Simulation summary

* zinc blende gallium bismide (F-43m): r2SCAN+rVV10 modulus of rigidity 24.5 GPa, Young's modulus (Y) 62.2 GPa, Poisson's ratio 0.27, calculated density 7.34 g/cm3, K 45.0 GPa, elastic anisotropy index Aᵁ 0.53
* Sr5Ir3O12 (P-62m): r²SCAN modulus of rigidity 61.8 GPa, Young's modulus (Y) 159 GPa, Poisson's ratio 0.29, calculated density 7.24 g/cm3, K 123 GPa, elastic anisotropy index Aᵁ 0.36